Relaxed structures from a DFT study of Fe on Al's site at the perfect basal screw dislocation in AlN (P63mc)

They can include metastable forms and reference structures, such as a clean host or a free molecule. Learned potentials proposed many of the starting structures, and made any amorphous part.

The defect in the perfect supercell (Al287FeN288, charge +2, net moment 3 μB), relaxed in r2SCAN:
576
Lattice="16.144 -14.9349 0 16.144 14.9349 0 0 0 12.4276" pbc="T T T"
N 17.926 -13.164 0.01
Al 14.339 -12.455 0.004
N 14.355 -10.569 0.001
N 19.715 -10.596 -0.001
Al 12.555 -9.97 0.001
Al 17.936 -9.963 0.002
N 12.564 -8.075 0
N 17.937 -8.08 0.001
N 23.312 -8.075 0
Al 8.977 -7.485 0
Al 14.355 -7.481 0.001
Al 19.73 -7.473 0
N 8.975 -5.584 -0.001
N 14.356 -5.585 0
N 19.729 -5.582 0
N 25.106 -5.584 0
Al 12.562 -4.992 0
Al 17.938 -4.983 0
Al 23.313 -4.991 0
N 12.56 -3.093 -0.001
N 17.937 -3.088 0
N 23.315 -3.093 0.001
N 28.7 -3.095 0.002
Al 14.353 -2.498 0
Al 19.73 -2.496 0
Al 25.107 -2.505 0.001
N 14.351 -0.6 0
N 19.732 -0.597 0
N 25.114 -0.605 0.001
N 30.501 -0.611 0.006
Fe 1.776 -0.063 0.008
Al 12.558 -0.013 -0.001
Al 17.938 -0.007 0
Al 23.317 -0.013 0.001
Al 28.684 -0.02 0.003
N 12.554 1.887 -0.001
N 17.938 1.894 0
N 23.321 1.887 0
N 28.706 1.877 0.002
Al 14.349 2.478 0
Al 19.732 2.48 0
Al 25.113 2.474 0.001
N 8.961 4.37 -0.001
N 14.347 4.38 0
N 19.732 4.384 0
N 25.118 4.373 0
Al 7.173 4.965 -0.001
Al 12.552 4.964 0
Al 17.938 4.966 0
Al 23.323 4.963 0
N 12.552 6.867 0
N 17.938 6.876 0
N 23.325 6.866 0
Al 14.344 7.45 0
Al 19.736 7.447 -0.001
Al 8.963 7.452 0
N 14.348 9.361 0.001
Al 12.545 9.936 0.001
Al 17.934 9.905 0.002
N 17.932 11.833 0.003
Al 14.339 12.418 0.003
N 17.049 -10.595 1.545
N 20.621 -8.081 1.549
N 4.479 -3.085 1.548
Al 6.288 -2.518 1.549
N 6.256 -0.612 1.54
N 15.242 -13.061 1.559
Al 17.01 -12.473 1.613
N 11.666 -10.565 1.554
Al 15.244 -9.972 1.554
Al 20.627 -9.971 1.558
N 9.873 -8.073 1.553
N 15.255 -8.081 1.554
Al 11.666 -7.482 1.554
Al 17.042 -7.473 1.554
Al 22.418 -7.48 1.553
N 6.282 -5.579 1.552
N 11.666 -5.584 1.553
N 17.043 -5.582 1.553
N 22.416 -5.584 1.553
Al 9.874 -4.996 1.553
Al 15.25 -4.987 1.553
Al 20.625 -4.986 1.554
Al 26.001 -4.996 1.554
N 9.869 -3.095 1.551
N 15.249 -3.09 1.553
N 20.626 -3.09 1.554
N 26.006 -3.095 1.554
Al 11.665 -2.504 1.552
Al 17.042 -2.495 1.554
Al 22.419 -2.5 1.554
Al 27.795 -2.511 1.556
N 0.919 -0.583 1.566
N 11.658 -0.604 1.552
N 17.041 -0.597 1.553
N 22.422 -0.601 1.554
N 27.805 -0.609 1.556
Al 4.491 -0.006 1.603
Al 9.869 -0.017 1.551
Al 15.248 -0.009 1.553
Al 20.628 -0.009 1.554
Al 26.004 -0.017 1.555
Al 31.341 -0.006 1.564
N 4.477 1.87 1.555
N 9.861 1.882 1.552
N 15.246 1.892 1.553
N 20.629 1.892 1.553
N 26.013 1.882 1.554
Al 6.291 2.475 1.554
Al 11.659 2.475 1.552
Al 17.04 2.48 1.553
Al 22.423 2.477 1.554
Al 27.8 2.473 1.556
N 6.269 4.366 1.551
N 11.654 4.375 1.553
N 17.04 4.384 1.553
N 22.425 4.378 1.553
Al 9.861 4.963 1.553
Al 15.244 4.964 1.554
Al 20.631 4.964 1.554
Al 26.013 4.962 1.554
N 9.859 6.862 1.553
N 15.244 6.87 1.554
N 20.632 6.871 1.553
Al 11.652 7.45 1.554
Al 17.037 7.446 1.557
Al 22.43 7.448 1.554
N 11.654 9.352 1.554
N 17.037 9.359 1.557
Al 15.238 9.929 1.558
Al 20.636 9.926 1.556
N 15.25 11.851 1.556
Al 17.041 12.371 1.562
N 17.94 -13.061 3.12
Al 14.337 -12.458 3.123
N 14.357 -10.568 3.107
N 19.729 -10.568 3.107
Al 12.557 -9.97 3.108
Al 17.941 -9.97 3.112
N 12.563 -8.075 3.107
N 17.935 -8.081 3.104
N 23.311 -8.075 3.106
Al 8.976 -7.485 3.107
Al 14.354 -7.48 3.108
Al 19.73 -7.479 3.107
N 8.975 -5.584 3.106
N 14.356 -5.584 3.106
N 19.73 -5.584 3.106
N 25.106 -5.584 3.107
Al 7.184 -5 3.107
Al 12.562 -4.992 3.106
Al 17.938 -4.985 3.107
Al 23.313 -4.992 3.107
N 7.175 -3.095 3.102
N 12.56 -3.093 3.106
N 17.937 -3.089 3.107
N 23.315 -3.093 3.107
N 28.698 -3.096 3.108
Al 3.593 -2.52 3.116
Al 8.976 -2.51 3.105
Al 14.353 -2.499 3.107
Al 19.73 -2.497 3.107
Al 25.107 -2.506 3.108
N 3.583 -0.615 3.113
N 8.964 -0.609 3.101
N 14.351 -0.6 3.106
N 19.732 -0.598 3.107
N 25.113 -0.606 3.108
N 30.498 -0.613 3.112
Al 7.179 -0.021 3.108
Al 12.558 -0.013 3.105
Al 17.938 -0.008 3.107
Al 23.317 -0.013 3.108
Al 28.688 -0.02 3.113
N 7.169 1.875 3.104
N 12.554 1.887 3.106
N 17.938 1.893 3.107
N 23.321 1.887 3.107
N 28.702 1.877 3.109
Al 3.592 2.482 3.119
Al 8.971 2.472 3.106
Al 14.349 2.477 3.106
Al 19.732 2.478 3.107
Al 25.113 2.473 3.108
N 8.961 4.37 3.105
N 14.346 4.379 3.106
N 19.733 4.381 3.107
N 25.118 4.373 3.107
Al 7.173 4.964 3.107
Al 12.552 4.963 3.107
Al 17.938 4.964 3.108
Al 23.323 4.962 3.107
N 12.551 6.865 3.107
N 17.939 6.87 3.107
N 23.325 6.864 3.106
Al 14.343 7.448 3.108
Al 19.735 7.447 3.108
Al 8.963 7.452 3.107
N 14.345 9.355 3.108
N 19.733 9.358 3.106
Al 12.546 9.935 3.109
Al 17.938 9.925 3.114
N 17.939 11.844 3.109
Al 14.34 12.418 3.118
Al 1.815 -0.007 3.166
N 15.249 -13.058 4.664
Al 17.034 -12.457 4.678
N 11.666 -10.565 4.661
N 17.042 -10.568 4.661
Al 15.247 -9.967 4.664
Al 20.63 -9.967 4.663
N 9.873 -8.074 4.66
N 15.25 -8.075 4.661
N 20.623 -8.075 4.659
Al 11.666 -7.482 4.661
Al 17.041 -7.478 4.661
Al 22.419 -7.479 4.66
N 6.284 -5.584 4.659
N 11.666 -5.584 4.66
N 17.044 -5.583 4.66
N 22.418 -5.583 4.66
Al 9.874 -4.996 4.66
Al 15.25 -4.989 4.66
Al 20.626 -4.988 4.66
Al 26.002 -4.996 4.661
N 4.489 -3.099 4.658
N 9.869 -3.096 4.657
N 15.249 -3.091 4.66
N 20.626 -3.091 4.66
N 26.006 -3.096 4.661
Al 6.287 -2.515 4.66
Al 11.665 -2.504 4.659
Al 17.041 -2.497 4.66
Al 22.419 -2.501 4.661
Al 27.795 -2.511 4.664
N 0.892 -0.616 4.668
N 6.279 -0.612 4.657
N 11.659 -0.605 4.658
N 17.041 -0.598 4.66
N 22.422 -0.602 4.661
N 27.804 -0.61 4.664
Al 4.497 -0.022 4.671
Al 9.869 -0.018 4.657
Al 15.248 -0.01 4.66
Al 20.628 -0.01 4.661
Al 26.005 -0.017 4.662
Al 31.384 -0.02 4.671
N 4.484 1.874 4.659
N 9.862 1.881 4.658
N 15.246 1.89 4.66
N 20.63 1.891 4.66
N 26.012 1.882 4.662
Al 6.283 2.473 4.661
Al 11.659 2.474 4.659
Al 17.04 2.478 4.66
Al 22.423 2.476 4.661
Al 27.8 2.472 4.664
N 6.274 4.368 4.659
N 11.654 4.374 4.66
N 17.039 4.381 4.66
N 22.426 4.377 4.66
Al 9.861 4.962 4.66
Al 15.244 4.963 4.66
Al 20.632 4.963 4.66
Al 26.013 4.962 4.661
N 9.858 6.861 4.66
N 15.244 6.867 4.66
N 20.633 6.867 4.659
Al 11.652 7.449 4.661
Al 17.038 7.446 4.662
Al 22.429 7.447 4.66
N 11.653 9.351 4.661
N 17.039 9.354 4.661
Al 15.241 9.931 4.664
Al 20.637 9.93 4.662
N 15.246 11.837 4.663
Al 17.034 12.415 4.67
N 17.941 -13.062 6.216
Al 14.345 -12.462 6.217
N 14.355 -10.567 6.216
N 19.73 -10.568 6.213
Al 12.558 -9.971 6.215
Al 17.94 -9.966 6.215
N 12.563 -8.075 6.214
N 17.937 -8.074 6.215
N 23.312 -8.075 6.214
Al 8.977 -7.486 6.214
Al 14.353 -7.479 6.215
Al 19.73 -7.476 6.214
N 8.977 -5.585 6.213
N 14.355 -5.583 6.214
N 19.73 -5.582 6.214
N 25.107 -5.584 6.215
Al 7.186 -5.001 6.212
Al 12.562 -4.992 6.214
Al 17.938 -4.987 6.214
Al 23.314 -4.992 6.214
N 7.181 -3.099 6.211
N 12.559 -3.093 6.213
N 17.937 -3.09 6.214
N 23.316 -3.093 6.215
N 28.698 -3.098 6.216
Al 3.593 -2.519 6.211
Al 8.978 -2.51 6.212
Al 14.353 -2.5 6.213
Al 19.73 -2.498 6.214
Al 25.108 -2.506 6.215
N 3.586 -0.615 6.21
N 8.971 -0.609 6.211
N 14.35 -0.601 6.213
N 19.732 -0.599 6.214
N 25.114 -0.606 6.216
N 30.494 -0.612 6.219
Al 1.797 -0.024 6.215
Al 7.186 -0.021 6.21
Al 12.558 -0.014 6.213
Al 17.938 -0.009 6.214
Al 23.317 -0.014 6.215
Al 28.695 -0.02 6.217
N 7.173 1.877 6.211
N 12.553 1.886 6.213
N 17.938 1.892 6.214
N 23.321 1.886 6.215
N 28.703 1.878 6.216
Al 3.591 2.474 6.213
Al 8.971 2.472 6.212
Al 14.348 2.476 6.213
Al 19.732 2.477 6.214
Al 25.113 2.473 6.215
N 8.964 4.37 6.213
N 14.346 4.378 6.214
N 19.733 4.38 6.214
N 25.119 4.373 6.215
Al 7.174 4.963 6.213
Al 12.552 4.962 6.213
Al 17.938 4.963 6.214
Al 23.324 4.961 6.214
N 12.55 6.863 6.214
N 17.938 6.867 6.213
N 23.326 6.863 6.213
Al 14.343 7.447 6.214
Al 19.734 7.446 6.213
Al 8.963 7.452 6.214
N 14.345 9.351 6.215
N 19.733 9.351 6.212
Al 12.548 9.935 6.215
Al 17.94 9.929 6.213
N 17.941 11.835 6.214
Al 14.342 12.42 6.216
Al 4.502 -0.022 7.746
N 15.251 -13.059 7.77
Al 17.036 -12.457 7.755
N 11.667 -10.566 7.77
N 17.043 -10.568 7.77
Al 15.247 -9.968 7.767
Al 20.631 -9.967 7.763
N 9.874 -8.074 7.768
N 15.251 -8.075 7.768
N 20.624 -8.075 7.768
Al 11.666 -7.482 7.768
Al 17.041 -7.478 7.768
Al 22.419 -7.479 7.767
N 6.285 -5.585 7.766
N 11.667 -5.584 7.767
N 17.044 -5.583 7.769
N 22.418 -5.583 7.768
Al 9.874 -4.997 7.766
Al 15.25 -4.988 7.768
Al 20.626 -4.988 7.768
Al 26.002 -4.996 7.768
N 4.491 -3.101 7.762
N 9.87 -3.096 7.766
N 15.249 -3.091 7.767
N 20.626 -3.091 7.768
N 26.007 -3.095 7.769
Al 6.289 -2.515 7.762
Al 11.665 -2.504 7.767
Al 17.041 -2.497 7.767
Al 22.419 -2.501 7.768
Al 27.797 -2.511 7.768
N 0.896 -0.617 7.768
N 6.282 -0.613 7.763
N 11.66 -0.605 7.767
N 17.041 -0.598 7.767
N 22.422 -0.602 7.768
N 27.808 -0.61 7.772
Al 9.87 -0.018 7.766
Al 15.247 -0.01 7.767
Al 20.628 -0.01 7.768
Al 26.007 -0.018 7.769
Al 31.389 -0.02 7.764
N 4.485 1.874 7.765
N 9.862 1.881 7.766
N 15.245 1.891 7.767
N 20.629 1.891 7.768
N 26.013 1.881 7.769
Al 6.284 2.473 7.763
Al 11.659 2.474 7.766
Al 17.04 2.478 7.767
Al 22.423 2.475 7.768
Al 27.801 2.472 7.768
N 6.274 4.368 7.767
N 11.654 4.374 7.767
N 17.039 4.381 7.767
N 22.426 4.377 7.767
Al 9.862 4.962 7.767
Al 15.244 4.963 7.767
Al 20.632 4.962 7.767
Al 26.014 4.962 7.768
N 9.858 6.861 7.768
N 15.244 6.867 7.768
N 20.633 6.866 7.766
Al 11.652 7.449 7.767
Al 17.038 7.446 7.765
Al 22.43 7.447 7.766
N 11.654 9.351 7.769
N 17.039 9.353 7.766
Al 15.242 9.931 7.765
Al 20.638 9.929 7.761
N 15.248 11.837 7.768
Al 17.037 12.413 7.76
N 17.944 -13.063 9.313
Al 14.341 -12.46 9.312
N 14.358 -10.569 9.325
N 19.73 -10.568 9.319
Al 12.558 -9.971 9.322
Al 17.942 -9.97 9.318
N 12.564 -8.075 9.322
N 17.935 -8.081 9.325
N 23.311 -8.075 9.322
Al 8.977 -7.485 9.32
Al 14.354 -7.48 9.321
Al 19.73 -7.479 9.321
N 8.976 -5.584 9.32
N 14.356 -5.584 9.322
N 19.73 -5.584 9.322
N 25.107 -5.584 9.322
Al 7.185 -5.001 9.317
Al 12.562 -4.992 9.321
Al 17.938 -4.985 9.321
Al 23.313 -4.992 9.321
N 7.177 -3.097 9.319
N 12.56 -3.093 9.32
N 17.937 -3.089 9.321
N 23.316 -3.093 9.322
N 28.701 -3.095 9.323
Al 3.598 -2.523 9.304
Al 8.978 -2.51 9.319
Al 14.353 -2.499 9.32
Al 19.73 -2.497 9.321
Al 25.107 -2.506 9.322
N 3.594 -0.618 9.301
N 8.967 -0.609 9.322
N 14.351 -0.6 9.321
N 19.731 -0.598 9.321
N 25.114 -0.606 9.322
N 30.511 -0.613 9.33
Al 1.831 -0.009 9.262
Al 7.184 -0.021 9.312
Al 12.558 -0.013 9.32
Al 17.938 -0.008 9.321
Al 23.317 -0.013 9.321
Al 28.693 -0.02 9.323
N 7.171 1.876 9.319
N 12.554 1.887 9.32
N 17.938 1.893 9.321
N 23.322 1.887 9.322
N 28.705 1.876 9.324
Al 3.596 2.483 9.306
Al 8.972 2.472 9.319
Al 14.349 2.477 9.32
Al 19.732 2.478 9.321
Al 25.113 2.473 9.322
N 8.962 4.37 9.321
N 14.347 4.379 9.321
N 19.733 4.382 9.321
N 25.119 4.373 9.322
Al 7.173 4.965 9.319
Al 12.552 4.963 9.32
Al 17.938 4.964 9.32
Al 23.324 4.962 9.32
N 12.551 6.865 9.321
N 17.939 6.87 9.32
N 23.326 6.864 9.32
Al 14.344 7.449 9.32
Al 19.735 7.445 9.318
Al 8.963 7.452 9.321
N 14.346 9.356 9.322
N 19.735 9.355 9.318
Al 12.547 9.936 9.321
Al 17.941 9.922 9.313
N 17.943 11.841 9.319
Al 14.345 12.417 9.315
Al 17.016 -12.473 10.821
Al 4.502 -0.007 10.81
N 15.249 -13.064 10.877
N 11.666 -10.566 10.876
N 17.05 -10.596 10.886
Al 15.245 -9.972 10.877
Al 20.628 -9.971 10.869
N 9.874 -8.074 10.874
N 15.256 -8.081 10.876
N 20.621 -8.081 10.878
Al 11.666 -7.482 10.874
Al 17.042 -7.473 10.875
Al 22.418 -7.48 10.875
N 6.283 -5.581 10.872
N 11.666 -5.584 10.874
N 17.043 -5.581 10.875
N 22.416 -5.584 10.875
Al 9.874 -4.996 10.873
Al 15.25 -4.986 10.874
Al 20.625 -4.986 10.874
Al 26.001 -4.996 10.875
N 4.483 -3.091 10.871
N 9.869 -3.096 10.873
N 15.249 -3.09 10.874
N 20.626 -3.09 10.875
N 26.007 -3.095 10.875
Al 6.29 -2.519 10.871
Al 11.665 -2.504 10.873
Al 17.042 -2.495 10.874
Al 22.419 -2.5 10.875
Al 27.796 -2.511 10.875
N 0.955 -0.592 10.876
N 6.264 -0.613 10.877
N 11.659 -0.604 10.874
N 17.041 -0.597 10.874
N 22.422 -0.601 10.875
N 27.807 -0.609 10.876
Al 9.87 -0.017 10.873
Al 15.248 -0.009 10.874
Al 20.628 -0.009 10.874
Al 26.005 -0.017 10.875
Al 31.348 -0.006 10.884
N 4.481 1.871 10.867
N 9.861 1.882 10.873
N 15.246 1.892 10.874
N 20.629 1.892 10.874
N 26.014 1.882 10.876
Al 6.293 2.476 10.869
Al 11.659 2.475 10.873
Al 17.04 2.48 10.874
Al 22.423 2.476 10.875
Al 27.801 2.473 10.875
N 6.269 4.367 10.875
N 11.654 4.375 10.874
N 17.04 4.384 10.874
N 22.426 4.378 10.874
Al 9.862 4.963 10.874
Al 15.244 4.965 10.874
Al 20.632 4.964 10.874
Al 26.013 4.962 10.874
N 9.859 6.862 10.874
N 15.244 6.871 10.874
N 20.632 6.87 10.874
Al 17.038 7.446 10.871
Al 22.43 7.447 10.873
Al 11.652 7.45 10.874
N 11.654 9.353 10.875
N 17.039 9.361 10.871
Al 15.239 9.929 10.872
Al 20.638 9.923 10.867
N 15.255 11.852 10.877
Al 17.05 12.358 10.869
Al 7.185 -5.001 12.426
N 7.176 -3.096 12.425
Al 3.581 -2.588 12.42
Al 8.977 -2.51 12.426
N 3.527 -0.596 12.401
N 8.962 -0.608 12.426
Al 7.179 -0.017 12.424
N 7.168 1.878 12.426
Al 3.643 2.464 12.425
Al 8.972 2.473 12.426
N 19.734 9.362 12.426
